GaBP2 (space group R3m), (11-20) surface plane, 7.1 Å thick | HSE06@PBE | valence band maximum below the vacuum level: 5.78 eV